Computed values

At the PBEsol on HSE06 geometries level, the V(C)-As(Si) associate in 4H-carborundum (4H polytype, charge +2, spin 1/2, on the hexagonal site of C and the hexagonal site of Si, about C3v symmetry, nucleus: C with 4 Si at 1.88 to 1.89 Å, 4.78 Å from the atom with the most spin, mean of 3 alike) shows an A_iso(¹³C) of 6.02 MHz, a ¹³C anisotropic hyperfine parameter b (A∥ = a + 2b) of 1.27 MHz and a spin density integrated over the atom's Voronoi cell of 0.012 electrons.